Calculated properties

Q: What does transition-state theory with Eckart tunneling on ωB97M-V//ωB97X-D3(BJ) give for the gas-phase abstraction reaction of Al(C2H5)3 with NH2 to give Al(CH3CH)(C2H5)2 and NH3 (remark: in ωB97M-V at 300 °C it's limited by collisions, so only an upper bound; overstated, as the saddle lies below the reactants)?
A: The log10 of the reaction probability per collision (100 °C, high-pressure limit) is 0.0, the log10 of the reaction probability per collision (200 °C, high-pressure limit) is 0.0, the log10 of the reaction probability per collision (300 °C, high-pressure limit) is 0.0 and the log10 of the reaction probability per collision (400 °C, high-pressure limit) is -0.2.

Q: What does transition-state theory with Eckart tunneling on ωB97M-V//ωB97X-D3(BJ) give for the protonolysis reaction BI(CH3)2(g) + HI(g) → BI2CH3(g) + CH4(g) (remark: this method missed its lab check on rates)?
A: The log10 of the reaction probability per collision (100 °C, high-pressure limit) is -18.6, the log10 of the reaction probability per collision (200 °C, high-pressure limit) is -15.6, the log10 of the reaction probability per collision (300 °C, high-pressure limit) is -13.7 and the log10 of the reaction probability per collision (400 °C, high-pressure limit) is -12.2.